vdW-DF-cx run on MgGaAlO4 in Imma finished: ΔE_f = -2.70 eV/atom
SevenNet-0 (machine-learned potential) run on Ni2Co2Pd2Si3 in Amm2 finished: ΔE_f = -0.58 eV/atom
r2SCAN+D3(BJ) run on AgOF in C2/m finished: ΔE_f = -0.62 eV/atom
r2SCAN+D3(BJ) run on Ga3SeS2 in Cm finished: ΔE_f = -0.77 eV/atom
GGA-PBEsol run on Y2GeSb in Cmcm finished: ΔE_f = -1.03 eV/atom
PBEsol+D3 run on BaS3 in Aea2 finished: ΔE_f = -1.34 eV/atom
rMS-RPBEl run on AgPt8 in P-31m (remark: doubtful: it includes the strain energy of another functional's geometry) finished: ΔE_f = 0.03 eV/atom
GGA-PBEsol run on AuRh2La2 in Cmmm finished: ΔE_f = -0.69 eV/atom
TM run on GaHg2CuTe4 in I-42m (remark: doubtful: it includes the strain energy of another functional's geometry) finished: ΔE_f = -0.11 eV/atom
r2SCAN+rVV10 run on CoNb2Si2 in C2/m finished: ΔE_f = -0.68 eV/atom
DFT-LDA run on Ga8Te3Se5 in Cm, 2D form, 1 layer (remark: doubtful: it includes the strain energy of another functional's geometry) finished: ΔE_f = -0.42 eV/atom
GGA-PBEsol run on BiPdGd in F-43m finished: ΔE_f = -0.97 eV/atom